First-principles data

PBEsol ΔSCF on r²SCAN+rVV10 geometries predicts that an N atom (in C12H29N3Ta; bonded to 2 C and Ta) of the adsorbed product of the step O-H* + Ta(NtBu)(NEt2)3 → O-Ta(NtBu)(NEt2)2* + HNEt2 on hydroxylated monoclinic HfO2(001), with 7.6 bridging OH per nm² (coverage 0.95 per nm²) (remark: its lab check passed, but had no case like this; the product may have lower forms) has a binding energy E_b of the nitrogen 1s level with respect to the vacuum level of the surface without adsorbates (calibrated to one measured line) of 402.73 eV.
RPBE//r²SCAN+rVV10 predicts that the etch step (*Si)GeCl3 → *SiCl + GeCl2(g) (GeCl2 leaving; once the site has reacted with 2 HCl) on Si0.5Ge0.5(100)(2×1) with two Cl per dimer (one on each atom) (reactant geometry at the Ge center: r(Ge-Cl) = 2.15, 2.15, 2.15 Å, r(Ge-Si) = 2.43 Å, the 2.15 and 2.43 Å bonds both dissociate, in-plane cell area 1.22 nm²) (remark: r2SCAN+rVV10 missed its lab check on barriers; includes the strain of a crowded layer; may include the relief of strain in an etched pit; one random arrangement of the alloy) has an energy barrier for the back reaction from the adsorbed product complex of 1.70 eV.
RPBE//rev-vdW-DF2 gives loss of one H from BH2OC(CH3)(CHC(CH3)(O))* to form BHOC(CH3)(CHC(CH3)(O))* and H* on rhodium (211) (remark: a lower, chelated state may have been missed) a forward activation barrier from the adsorbed reactant of 0.26 eV.
rev-vdW-DF2 predicts that the reaction Al(EtCp)* → Al* + (EtCp)* on Al-terminated NiAl(100) (remark: this method puts whole depositions too far uphill; an adsorbate's ring lies on the surface, and has nearly left its metal) has a ΔE of reaction with adsorbates at infinite separation of -1.07 eV.
DFT-r2SCAN predicts that an O atom (bonded to 3 In; 2.99 Å from the defect) at an O vacancy with one H 3.5 Å away (charge -1; as H on metal; the missing O was bonded to 2 In and 1 Ga; the metals nearest to the vacant site are In at 1.7 Å, In at 1.8 Å, In at 2.1 Å, In at 3.0 Å and In at 3.6 Å) in amorphous In-Ga-Zn oxide (In:Ga:Zn = 4:1:1) (remark: not checked against measurements; a learned potential made the glass; it may ionize in a larger cell; metals trap two of the electrons, and in HSE06 such forms are almost never as stable as charge +1; without the cell's charged background, about 0.2 eV higher per unit of positive charge; with the core hole its sign may differ) has an initial-state ΔBE(O 1s) vs. the O mean in the defect-free film of -0.51 eV and an O 1s binding energy shift in the initial-state approximation, relative to the same atom without the defect of -0.04 eV.
DFT-r2SCAN gives W_Si at the Si core of the basal-plane 90° Shockley partial dislocation in CSi (#186) (4H polytype, Burgers vector 1/3⟨1-100⟩, line along ⟨11-20⟩, glide plane (0001), core structure: glide set, with the double-period reconstruction, one defect per 12.3 Å of line) a nearest-neighbor distance of W at the dislocation core, charge state 0 of 2.05 angstrom, a net atomic charge of W at the dislocation core from Löwdin population analysis, charge state 0 of 1.03 e, a Hirshfeld magnetic moment of W at the dislocation core in charge state 0 of 1.32 μ_B, a separation between the most favourable binding site and the centre of the dislocation core in charge state 0 of 2.1 angstrom and an excess Voronoi cell volume in the defect-free core at its preferred segregation site (charge state 0) of 8.1 %.
optB86b-vdW on r²SCAN geometries predicts that Re on W's site in W2C (P-31m) (remark: not checked against measurements) has a solution energy of Re relative to bulk Re and bulk W of 0.53 eV.
DFT-r2SCAN gives a Re-on-Ga substitution (Re_Ga) in CuAu-type As2GaIn (total magnetic moment 1 μB for q = +1 and 0 μB for q = 0) (remark: one charge would lose its carrier to a band) a mass-weighted displacement ΔQ between charge states +1 and 0 of 1.09 amu^½ Å and a maximum ionic displacement between the +1 and 0 charge states of 0.03 angstrom.
DFT-PBEsol predicts that Ca and Hf co-doped wurtzite GaN (16.7% and 16.7% of cation sites, respectively) ((0001) film under 0% biaxial strain, one quasirandom Ga32Ca8Hf8N48 supercell, lowest of the unconstrained polarization-reversal paths found, 48 f.u. reversed) (remark: not checked against measurements) has an energy barrier to polarisation reversal, ΔE_b of 78.2 meV per formula unit.
LAK on r²SCAN+rVV10 geometries gives chlorine-doped 2H-WS2 (P63/mmc) at a doping concentration of 2.3×10²¹ cm⁻³ (6.25% of S sites) (bulk vdW solid, neutral dopant array, undoped-host lattice parameters from r2SCAN+rVV10, site point group 3m, SOC off) (remark: not checked against measurements; another form is close in energy, and other methods may prefer it; its carriers are neither clearly free nor bound) an energy of the conduction valley at 0.25 of the way from K to H relative to the band edge in the undoped host of 0.162 eV.
collision-limit rate theory on ωB97M-V//ωB97X-D3(BJ) predicts that the gas-phase ligand exchange Al(CH3CH(CH3)O)(CH3)2 + Ga(CH3)3 → Al(CH3)3 + Ga(CH3CH(CH3)O)(CH3)2 (remark: not checked against measurements; no saddle was found, and the real rate may be far lower) has an upper limit to log10 of the reaction efficiency k/k_coll at 100 °C (high-pressure limit) of -8.4, an upper limit to log10 of the reaction efficiency k/k_coll at 200 °C (high-pressure limit) of -6.7, an upper limit to log10 of the reaction efficiency k/k_coll at 300 °C (high-pressure limit) of -5.6 and an upper limit to log10 of the reaction efficiency k/k_coll at 400 °C (high-pressure limit) of -4.8.
r²SCAN+rVV10 gives a free-standing (100) film of 6 cation layers cut from polar orthorhombic (Pca21) Hf0.5Zr0.5O2 (polar axis c, Hf and Zr in alternate planes, 1×2 cell, bare, doped with 1 Y for Hf and 1 interstitial H per 51 Å² cell, dopants in the second cation layer at the face with the lower vacuum level before doping) (remark: not checked against measurements; includes a move of the H to the surface) a mean change on doping in the bond vectors of cation layer 1, counted from the face with the higher vacuum level before doping of 0.00 angstrom, a mean change on doping in the bond vectors of cation layer 2, counted from the face with the higher vacuum level before doping of 0.01 angstrom, a mean change on doping in the bond vectors of cation layer 3, counted from the face with the higher vacuum level before doping of 0.01 angstrom, a mean change on doping in the bond vectors of cation layer 4, counted from the face with the higher vacuum level before doping of 0.05 angstrom, a mean change on doping in the bond vectors of cation layer 5, counted from the face with the higher vacuum level before doping of 0.15 angstrom and a mean change on doping in the bond vectors of cation layer 6, counted from the face with the higher vacuum level before doping of 0.25 angstrom.
r²SCAN+rVV10 predicts that the reaction Si* + F* + Htfac(g) → Si(tfac)* + HF(g) (tfac = trifluoroacetylacetonate) at a top Si atom (originally bonded to 3 N and 1 F) on β-Si3N4(0001) with 6.0 F and 6.0 NH per nm² (1.50 nm² cell) (remark: not checked against measurements) has an energy of reaction for ligand uptake of 0.57 eV.
DFT-r2SCAN predicts that an In atom (bonded to 6 O; to 7 O without the defect; 2.58 Å from the defect) at interstitial H (charge +1; as a hydroxyl; nearest metals Ga at 2.5 Å, In at 2.5 Å, In at 2.6 Å, In at 2.6 Å and In at 3.1 Å) in amorphous oxide of In and Ga in the atomic ratio 3:1 (remark: not checked against measurements; a learned potential made the glass; without the cell's charged background, about 0.2 eV higher per unit of positive charge; with the core hole its sign may differ) has an initial-state ΔBE(In 1s) vs. the In mean in the defect-free film of -0.05 eV and an In 1s binding energy shift in the initial-state approximation, relative to the same atom without the defect of -0.18 eV.
r²SCAN+rVV10 gives a surface O atom (bonded to 2 H and Al; donating an H bond to O; 0.3 Å below the adsorbate-free surface's top heavy atom) beside intact adsorbed EtOH on hydroxylated α-Al2O3(0001), with 5.1 terminal OH and 5.1 bridging OH per nm² (coverage 0.73 per nm²) (remark: a bond of the surface opens) a min. O-H bond distance of 0.97 angstrom, a longest O–H bond length of 1.02 angstrom, a bond distance R(O–Al) of 1.93 angstrom and a H···O hydrogen-bond length (as donor) of 1.60 angstrom.
DFT-HSE06 gives Au in an interstitial position (Au_i) in alpha-GeTe (#160) (remark: a lower state may be missing; spin-orbit coupling matters here, and is left out; less sure for a partly filled d or f shell; this method missed its lab check) a (-/+) transition level above the valence band of 0.46 eV and a (-/+) transition level below the conduction band of 0.26 eV.
DFT-r2SCAN gives a Rh-on-Ca substitution (Rh_Ca) in CaF2 (#225) a Rh–Ca nearest-neighbour bond length for charge -5 of 2.58 angstrom and a Rh displacement from the ideal lattice site, charge state -5 of 1.26 angstrom.
PBE0-D3(BJ)/SMD//B3LYP-D4 predicts that the aqueous cleavage of the Si-N bond of SiF2-NH in the ring SiF2NH(SiH2NH)3 (a cluster model of silicon nitride) by acid hydrolysis with H3O⁺ (3 further explicit waters, etchant at 1 mol/L, associative path) (remark: this method missed its lab check) has a ΔG_RC relative to isolated reactants (T = 25 °C) of 29.6 kJ/mol, a Gibbs energy of activation Δ‡G for TS1 measured from the isolated reactants (formation of the Si-O bond, 25 °C) of 51.7 kJ/mol, a ΔG(INT1, adduct) at 25 °C relative to separated reactants of 18.9 kJ/mol, a G_rel of intermediate 2 (adduct, 25 °C, reference: reactants at infinite separation) of 11.6 kJ/mol, a G_rel of the 3rd TS (Si-N bond-breaking step, T = 25 °C, zero at isolated reactants) of 28.1 kJ/mol and a G_rel of the product complex (25 °C, reference: infinitely separated reactants) of -45.6 kJ/mol.
LAK on r²SCAN geometries gives a Ga atom (bonded to 4 O; 3.77 Å from the defect) at interstitial H (charge +1; as a hydroxyl; nearest metals Zn at 2.3 Å, Zn at 2.4 Å, Zn at 2.4 Å, Zn at 2.6 Å and Ga at 3.6 Å) in amorphous Ga-Zn oxide (Ga:Zn = 1:1) (remark: such values missed their lab check; a learned potential made the glass) a ⁷¹Ga quadrupole coupling constant (C_Q) of 6.6 MHz.
r²SCAN ΔSCF on r²SCAN+rVV10 geometries predicts that an O atom (in CO2; bonded to C, and to 3 Ti of the surface) of reacted CO2 (turned into CHNO2 (with NH from the slab, on Ti)) on TiN(111) with NH adsorbed at 100% of the lattice positions that the next N atoms would occupy (surface coverage 1.08 nm⁻²) (remark: not checked against measurements; an idealized termination; other products may be lower) has an O 1s binding energy shift relative to O bonded to C in gas-phase CO2 (work function of the adsorbate-free surface added) of -7.36 eV, an O 1s BE shift, initial-state part (adsorbate-free surface WF added, reference: O bonded to C in gas-phase CO2) of -3.01 eV and an O 1s BE shift due to final-state effects, referenced to O bound to C in CO2 vapor (WF of the adsorbate-free surface added to the BE) of -4.35 eV.
PBE0-D3(BJ) on r²SCAN+rVV10 geometries predicts that the reaction Si-OH + HBr → Si-Br + H2O of one molecule with one Si-OH bond in SiO2 (amorphous, Si:OH = 6:1, model formula Si36O75H6) (for a single site chosen for its low-energy transition state, bond length 1.61 Å, the Si under attack bound to 4 O and the departing O to 1 H and 1 Si at 125° to that bond) (remark: the glass is a bond-switching model) has a computed band gap E_g at Γ of the pristine host (no molecule present) of 8.26 eV, a computed Γ-point band gap of the supercell in the pre-reaction complex of 6.77 eV and a computed cell bandgap at the Γ point after the reaction of 7.40 eV.
r²SCAN+rVV10//rev-vdW-DF2 gives CH2OH adsorbed on Mo(321) precovered with 1.2 PhEt per nm² (1.67 nm² cell, PhEt: ethylbenzene) (remark: the same calculation in rev-vdW-DF2 missed its lab check on clean surfaces) an E_form (ref. CH4(g), H2O(g), H2(g)) of 0.34 eV.
DFT-HSE06 gives the H–Sc complex (H_i–Sc_Hf) in HfO4Zr (#7) (polar orthorhombic phase, Hf and Zr in alternate (001) planes, charge -1, spin 1/2, about C1 symmetry, nucleus: Sc with 7 O at 2.10 to 2.32 Å and 1 H at 2.36 Å, part of the defect, 3.77 Å from the atom with the most spin) (remark: this charge is never the stable one) an atomic spin population (Voronoi partitioning) of 0.004 electrons and an atomic d spin population ρ_d (PAW sphere) of 0.004 electrons.
PBEsol ΔSCF on r²SCAN+rVV10 geometries gives a surface Al atom (bonded to 6 Al, and to C of the adsorbate; 0.6 Å above the adsorbate-free surface's top heavy atom) beside the adsorbed product of the step GaMe3 → GaMe2* + Me* on clean (111) surface of aluminum (surface coverage 0.91 nm⁻²) (remark: its lab check passed, but had no case like this; the product may have lower forms) a BE(Al 2p3/2) relative to the Fermi edge with single-line experimental calibration of 72.62 eV and a XPS chemical shift of Al 2p3/2 from the substrate component of -0.02 eV.
DFT-r2SCAN gives He bound to the Si vacancy in Si2Ti (#63) (energetically preferred site on the silicon sublattice, helium adjacent to 6 Ti and 6 Si) a q_Bader(He) of -0.12 e and a He Bader volume of 5.4 Å³.
optB88-vdW//rev-vdW-DF2 predicts that the reaction Ru(PhEt)(chd)* → Ru(PhEt)* + chd* on Ru(10-15) precovered with 1.2 PhEt per nm² (1.69 nm² cell, PhEt: ethylbenzene, chd: 1,3-cyclohexadiene) (remark: the same calculation in rev-vdW-DF2 missed its lab check on clean surfaces' barriers; close to its periodic image, so may depend on the cell's size) has a transition-state energy referenced to the vapour-phase reactant of -4.72 eV and a transition-state destabilisation relative to the clean surface, both energies referenced to the gas (positive = less stable) of 0.12 eV.
ωB97X-D3(BJ) gives the transition state of the gas-phase protolysis ScCp2Cl + N2H4 → Sc(NH2NH)CpCl + CpH (singlet path) a Sc···C separation in the bond undergoing cleavage of 2.54 angstrom, a Sc-C Mayer bond order (breaking bond) of 0.60, a H···N separation in the bond undergoing cleavage of 1.45 angstrom, a H-N Mayer bond order (breaking bond) of 0.26, a length of the developing scandium–nitrogen bond of 2.11 angstrom and a Mayer bond order (MBO) of the Sc–N bond being formed of 1.08.
r²SCAN ΔSCF on r²SCAN+rVV10 geometries predicts that a C atom (in C4H12GaN2; bonded to 3 H and N; C-N 1.44 Å; one of 2 alike) of the adsorbed product of the step O-H* + Ga(NMe2)3 → O-Ga(NMe2)2* + HNMe2 on hydroxyl-covered wurtzite-type ZnO(0001) bearing 5.6 bridge-bonded OH groups per square nanometer (surface coverage 0.92 nm⁻²) (remark: its lab check passed, but had no case like this; the slab has an unscreened polarization field; the slab's own field lowers the top's lines by roughly 0.2 eV against the substrate's; the product may have lower forms) has a binding energy E_b of the carbon 1s level with respect to the vacuum level of the surface without adsorbates (calibrated to one measured line) of 288.48 eV.
rev-vdW-DF2 predicts that the reaction Cu(P(CH3)3)(acac)(g) + 11/2 O3(g) → Cu(s) + CH3C(O)CHO(g) + P(CH3)3(g) + 2 CO2(g) + 11/2 O2(g) + 3/2 H2O(g) (acac: acetylacetonate) (remark: this method missed its lab check, putting depositions too far uphill) has a reaction energy (electronic) of -17.25 eV, a ΔG at 200 °C with each gas at 1 bar of -20.43 eV, a ΔG at 300 °C with each gas at 1 bar of -21.09 eV and a ΔG at 400 °C with each gas at 1 bar of -21.73 eV.
DD-PBE0 on HSE06 geometries gives Be on Ga's site next to Fe on Ga's site in beta-Ga2O3 (C2/m) (charge -1, spin 5/2, on the Ga site with 4 O at a mean 1.84 Å and the Ga site with 6 O at a mean 2.00 Å, about C1 symmetry, nucleus: Fe with 6 O at 1.91 to 2.26 Å, part of the defect and with the most spin) (remark: transition-metal guests' couplings missed their lab check; the orbital term is left out, and may be large) an A_iso(⁵⁷Fe) of -20.8 MHz and a ⁵⁷Fe dipolar hyperfine parameter A_dip (A∥ = A_iso + 2A_dip) of 0.11 MHz.
HSE06 + a hydrogenic model with r²SCAN's band mass gives Li in an interstitial position (Li_i) in Ge4S3Se (#2) (ordered alloy) (remark: a lower state may be missing; this method missed its lab check) a (0/+) donor level above the valence band of 1.61 eV and a (0/+) donor level below the conduction band of 0.03 eV.
r²SCAN+rVV10 with HSE06 band edges predicts that W in an interstitial position (W_i) in Al2AsSb (#115) (ordered alloy) (remark: a lower state may be missing; such peaks were too low in GaN) has a vertical emission energy for radiative hole capture by the 0 state of 0.80 eV.